Simulation summary

We ran LDA on the (0 1 0) surface of calcium copper silicide (Ca2Cu2Si) (#15) (film thickness 11.0 Å) and found that its DOS within ~0.2 eV of EF is 0.462 states/eV per atom. We ran r2SCAN+rVV10 on PdSn (P63/mmc) and found that its DOS within ~0.2 eV of EF is 0.437 states/eV per atom and its mean magnitude of the group velocity on the Fermi surface is 8.705 10⁵ m/s. When the (0001) surface of Nb4VSn2 intermetallic (#166) (film thickness 13.1 Å) is calculated with r²SCAN, the DOS within ~0.2 eV of EF is 0.700 states/eV per atom, the spin polarization around the Fermi energy is 13.50 % and the highest spin moment of any atom is 1.154 Bohr magnetons. When the (0 0 1) surface of LaAgZn2 intermetallic (#62) (film thickness 15.3 Å) is calculated with r2SCAN+SOC, the DOS within ~0.2 eV of EF is 0.725 states/eV per atom. We ran LDA on a slab model of the (110) surface of MnNi2Al3 intermetallic (thickness ~8 Å, Ga replacing the outermost Al atoms) and found that its DOS within ~0.2 eV of EF is 0.468 states/eV per atom, its spin polarization around the Fermi energy is -8.10 % and its highest spin moment of any atom is 3.398 Bohr magnetons. When the (11-20) surface of YScPd2Ga2 intermetallic (#164) (film thickness 8.8 Å) is calculated with vdW-DF3-opt1, the DOS within ~0.2 eV of EF is 0.863 states/eV per atom. When the (001) surface of Ca3Pd4Bi2 (C2/m) (8.9 Å film) is calculated with HSEsol+SOC, the DOS within ~0.2 eV of EF is 0.234 states/eV per atom. When scandium iron indium germanide (Sc3FeIn3Ge2) (#189) is calculated with r²SCAN, the DOS within ~0.2 eV of EF is 0.280 states/eV per atom. When a slab model of the (111) surface of VPd3 intermetallic (thickness ~11 Å, Zn replacing the outermost Pd atoms) is calculated with PBEsol, the DOS within ~0.2 eV of EF is 1.161 states/eV per atom, the spin polarization around the Fermi energy is 65.02 % and the highest spin moment of any atom is 2.280 Bohr magnetons. When the (1 0 0) surface of Zr4ZnIn intermetallic (#12) (film thickness 14.6 Å) is calculated with HSE06, the DOS within ~0.2 eV of EF is 0.644 states/eV per atom. When a two-dimensional crystal of zirconium titanium selenide (ZrTi2Se6) (#12) (2 layers thick) is calculated with rVV10, the DOS within ~0.2 eV of EF is 0.240 states/eV per atom. We ran PBEsol on FeCoPt4Ni4 intermetallic (#99) and found that its DOS within ~0.2 eV of EF is 1.230 states/eV per atom, its spin polarization around the Fermi energy is -48.59 %, its G_VRH is 105.4 GPa, its Hill-averaged Young's modulus is 276.8 GPa, its elastic tensor component C11 is 425.2 GPa and its elastic tensor component C12 is 137.0 GPa.